NbTi2Si6 (niobium titanium silicide) (C222) | BLYP (remark: doubtful: it includes the strain energy of another functional's geometry) | energy of formation: -0.22 eV/atom
PbZnS2 (lead zinc sulfide) (R-3m) | DFT (LDA) | shear modulus (Hill average): 14.47 GPa | Young's modulus (Hill average): 37.49 GPa | elastic constant C11: 84.05 GPa | elastic constant C12: 32.07 GPa | elastic constant C13: 17.12 GPa
zirconium nickel tin (P-62m), same cell size and shape as ZrNiAl | DFT-PBE | density of states within about 0.2 eV of the Fermi level: 0.852 states/eV per atom
indium bismuthide (P4/nmm), [001] axis strained uniaxially by -2.4% | PBE+D3(BJ) | calculated band gap: 0.00 eV
ordered Sc0.5Ga0.5N (P4/mmm) | SevenNet-l3i5 (machine-learned potential) | shear modulus (Hill average): 119.5 GPa | Young's modulus (Hill average): 300.8 GPa | elastic constant C11: 388.8 GPa | elastic constant C12: 106.5 GPa | elastic constant C13: 141.6 GPa | elastic constant C33: 318.1 GPa
Ca5CdO6 (calcium cadmium oxide) (Cm), [100] axis strained uniaxially by +1.5% | PET-OMAD-S (machine-learned potential) | volume: 16.0 Å³/atom
KCuInS3 (Imm2) | DFT-PBE | volume: 22.2 Å³/atom
Zn4S3Se (Pm), +0.75% uniaxial strain along [001] | PET-OMat-S (machine-learned potential) | energy relative to the unstrained cell: 0.287 meV/atom | uniaxial stress, positive in tension: 0.607 GPa
ordered In0.5Ga0.5N (R3m), -3.6% equibiaxial strain in (0001), other strain components zero | DFT-PBE | energy relative to the unstrained cell: 40.74 meV/atom | mean in-plane stress, positive in tension: -13.92 GPa
Mn-Rh-Cd compound MnRhCd2 (Fm-3m), at 6 GPa | DFT-PBEsol | density of states within about 0.2 eV of the Fermi level: 0.597 states/eV per atom | mean Fermi velocity: 4.694 10⁵ m/s | spin polarisation near the Fermi level: -28.12 % | largest spin moment on one atom: 3.681 μB
Cu2PdH2 (copper palladium hydride) (I4/mmm), same cell size and shape as Li2PdH2 | DFT (LDA) | calculated band gap: 0.00 eV
InGa2Al3N6 (indium gallium aluminum nitride) (P3m1), +3.38% [1-100]/[0001] shear strain | DFT-PBEsol | mean electron mass: 0.24 m_e
In3Ga3AlSb7 (indium gallium aluminum antimonide) (R3m), [0001] axis strained uniaxially by -1% | DFT-PBE | volume: 32.6 Å³/atom
ordered Hf0.75Ti0.25O2 (P4/mmm), at 20 GPa | DFT-PBE | lattice constant a: 3.481 Å | lattice constant c: 9.850 Å | density: 9.897 g/cm³ | mean distance to the nearest neighbour: 2.124 Å | shortest distance from Ti to its first shell of neighbours: 2.096 Å | longest distance from Ti to its first shell of neighbours: 2.096 Å
MgZnO2 (Pm), +2.25% shear strain between [001] and [010] | MACE-MPA-0 (machine-learned potential) | energy relative to the unstrained cell: 0.758 meV/atom | shear stress: 0.876 GPa
Eu2Ir4AlSi4 (europium iridium aluminum silicide) (Cmcm) | PBE+U | volume: 18.8 Å³/atom
ordered InAs0.5P0.5 (P-4m2) | PBE0 | calculated band gap: 1.27 eV
Fe3PtNi2 (C2/m), +3% biaxial strain in the (001) plane | DFT-PBE | longest distance from Fe to its first shell of neighbours: 2.681 Å | strain normal to the (001) plane: -3.064 %
zinc silicon nitride (R3m), -2.4% isotropic strain within the (0001) plane | HSE06@PBE | calculated smallest direct gap: 2.372 eV
cobalt aluminide (P6_3/mmc), spins antiparallel between neighbouring (0001) planes | DFT-PBE | calculated band gap: 0.00 eV; vs experiment: CoAl (Pm-3m): band gap = 0 eV (metallic, no gap)
Mn-Pd-Ni compound MnPd2Ni (Pmm2) | DFT-PBEsol | net moment: 1.16 μB/atom
Mo6PtAl (Pm-3) | DFT-PBE (remark: doubtful) | density of states within about 0.2 eV of the Fermi level: 0.604 states/eV per atom
ordered SrZr0.5Hf0.5O3 (I4/m) | MACE-MPA-0 (machine-learned potential) | energy relative to the Amm2 structure: -34.63 meV/atom
VSnS3Se (P3m1) | DFT (LDA) | net moment: 0.18 μB/atom
MnFeGe (P63/mmc), -1% biaxial strain in the (0001) plane | DFT (LDA) | net moment: 0.83 μB/atom
BaCoSO (Cmcm), -2% isotropic strain within the (100) plane | DFT-PBE | volume: 18.8 Å³/atom
HfSSe (C2/m), +0.75% [010]/[001] shear strain | optB88-vdW (remark: without LO-TO splitting) | top optical phonon: 307 cm-1
ordered Cd0.5Zn0.5Se (P-4m2) | Stillinger-Weber (force field) | volume: 25.1 Å³/atom
ordered Ba0.5Sr0.5TiO3 (Amm2), same cell size and shape as BaCaTi2O6 | DFT-r2SCAN | mean electron mass: 0.66 m_e
TiNbN2 (titanium niobium nitride) (P-6m2) | DFT-PBEsol | volume: 9.9 Å³/atom
Ag2S (Pn-3m) | DFT (LDA) | hole mass (harmonic mean over directions): 0.478 m_e | elastic constant C11: 61.42 GPa | elastic constant C12: 63.13 GPa | elastic constant C44: -3.32 GPa; vs experiment: Ag2S (β): hole mass = 0.23 m_e
TiGe3O8 (Immm) | SevenNet-l3i5 (machine-learned potential) | volume: 10.0 Å³/atom